Calculated properties

Crystal & Symmetry & Case & Method & Remark & Result \\
\hline
MoAlB & C2/c & Pb substituting for Al, 1 in 10 & r2SCAN & - & DOS near EF (about ±0.4 eV) 0.233 states/eV per atom \\
ZrCuSiAs & P4/nmm & - & rSCAN & - & DOS near EF (about ±0.4 eV) 0.173 states/eV per atom \\
Ta2ZrN3 & P-6m2, hexagonal & - & SCAN & - & DOS near EF (about ±0.4 eV) 0.345 states/eV per atom \\
SnSi2 & P3m1, trigonal & - & rSCAN & - & DOS near EF (about ±0.4 eV) 0.074 states/eV per atom \\
Hf3TaSi8 & C222, orthorhombic & - & LAK & - & DOS near EF (about ±0.4 eV) 0.220 states/eV per atom \\
MnVFe2Co2Si2 & P-4m2, tetragonal & - & PBE & - & DOS near EF (about ±0.4 eV) 0.546 states/eV per atom; degree of spin polarisation around EF 72.33 %; largest local magnetic moment (spin contribution) 2.839 μB; ΔE_mix vs. F-43m VFeCoSi and F-43m MnFeCoSi -13.18 meV atom⁻¹ \\
TiTaSi2 & Immm, orthorhombic & Sb atom occupying a Si lattice site (Sb_Si), substitution level 1/16 & LAK & - & DOS near EF (about ±0.4 eV) 0.433 states/eV per atom \\
ordered Ta0.5Nb0.5Co3 & P-6m2, hexagonal & neutral interstitial O atom (O_i), simulation box of 24 atoms & r²SCAN+rVV10 & - & DOS near EF (about ±0.4 eV) 0.857 states/eV per atom \\
ordered In0.5Ga0.5Sb & Cm, monoclinic & Se atom occupying a Sb lattice site (Se_Sb) (next to 1 Ga and 3 In), in-plane biaxial strain of +2%, (11-20) orientation (pseudocubic {110}), 1-in-18 substitution & PBEsol & - & DOS near EF (about ±0.4 eV) 0.116 states/eV per atom \\
Mg2SnPBr3 & P4/mmm & - & r2SCAN & - & DOS near EF (about ±0.4 eV) 0.096 states/eV per atom \\
VSe2 & - & isolated sheet & PW91 & - & DOS near EF (about ±0.4 eV) 0.599 states/eV per atom; degree of spin polarisation around EF 70.25 %; largest local magnetic moment (spin contribution) 1.250 μB \\
MnFe2Pt4Ni5 & P4mm, tetragonal & Au atom occupying a Ni lattice site (Au_Ni) (next to 4 Fe, 4 Ni and 4 Pt), 20% Au doping & PBEsol & - & DOS near EF (about ±0.4 eV) 0.962 states/eV per atom; degree of spin polarisation around EF -37.94 %; total magnetization of the cell 13.38 μB; largest local magnetic moment (spin contribution) 3.433 μB \\
WTi2VO8 & Cmm2, orthorhombic & neutral O monovacancy (v_O) (site 1 of 4), simulation box of 24 atoms & LDA & - & DOS near EF (about ±0.4 eV) 0.492 states/eV per atom; degree of spin polarisation around EF 24.24 %; total magnetization of the cell 5.071 μB; largest local magnetic moment (spin contribution) 1.788 μB \\
PtAl2 & I4/mmm, tetragonal & +1% biaxial strain in the (001) plane & LDA & - & DOS near EF (about ±0.4 eV) 0.404 states/eV per atom \\
TaWTe4 & P-6m2, hexagonal & Br atom occupying a Te lattice site (Br_Te) (next to 3 W), -3% equibiaxial strain parallel to (0001), Br doping level 6.25% & r2SCAN & doubtful: the cells may differ in a second way, such as a distortion that only some of them made, so their differences needn't come from the stated change & DOS near EF (about ±0.4 eV) 0.485 states/eV per atom \\
TaNbV4N6 & Amm2, orthorhombic & - & r²SCAN+rVV10 & - & DOS near EF (about ±0.4 eV) 0.284 states/eV per atom \\